GAM run on Fr2VOF5 (I4mm), N substituting for O, 1 in 4 finished: net spin moment of the cell = 1 μB
r2SCAN meta-GGA run on LaRh2CoB (lanthanum rhodium cobalt boride) (P4/mmm, no. 123), neutral vacancy on the rhodium sublattice, cell size N_atoms = 30 finished: density of states within about 0.4 eV of the Fermi level = 0.424 states/eV per atom, spin polarisation near the Fermi level = -48.80 %, net spin moment of the cell = 4.855 μB, largest spin moment on one atom = 1.195 μB
PBEsol+DMFT run on SrCoSeO6 (P312, no. 149) finished: largest lasting moment of a d shell in the paramagnet = 0.980 μB, largest instantaneous moment of a d shell = 1.539 μB
r2SCAN meta-GGA run on CuPS3 (P42/mnm, no. 136), tellurium substituting for sulfur (2-fold site), 1 of 24 replaced finished: substitution energy = 0.8 eV
DFT-LDA run on CdI2-type CoBr2, two-dimensional (2D) nanosheet, 2 layers thick finished: largest spin moment on one atom = 2.404 μB
r2SCAN meta-GGA run on WAlO4 (tungsten aluminum oxide) (C2/m, no. 12), sodium substituting for aluminum, 1 of 6 replaced (remark: doubtful) finished: substitution energy = 3.6 eV
HISS run on ZrTi2SiO8 (Cmmm, no. 65), (100) surface, 9.5-Å-thick slab finished: electron affinity = 4.8 eV
DFT (PBEsol) run on Ti6Sn2O (titanium tin oxide) (Fm-3m, no. 225), (111) surface, 4.8-Å-thick slab finished: density of states within about 0.2 eV of the Fermi level = 1.380 states/eV per atom
r2SCAN meta-GGA run on Ru-Rh-Ga compound RuRhGa2 (P4/mmm, no. 123), silver substituting for rhodium, 1 of 8 replaced finished: lattice constant a = 4.228 Å, lattice constant c = 3.040 Å, mean distance from the doped site to its 8 nearest neighbours = 2.676 Å, change in volume per atom = 1.010 %
PBEsol+DMFT run on Ti6In2N (titanium indium nitride), (111) surface slab, ≈10-Å-thick layer with the outermost In substituted by Sc, indices in the ordered crystal's lattice basis finished: calculated band gap = 0.0 eV
r2SCAN meta-GGA run on TiPdCuIn (F-43m), neutral Ti-on-Pd antisite, 32-atom cell finished: density of states within about 0.4 eV of the Fermi level = 0.658 states/eV per atom
optB88-vdW run on La5NS4 (C2/m, no. 12), zirconium substituting for lanthanum (site 2 of 3), 1 of 15 replaced (remark: doubtful: it includes the strain energy of another functional's geometry) finished: substitution energy = 1.0 eV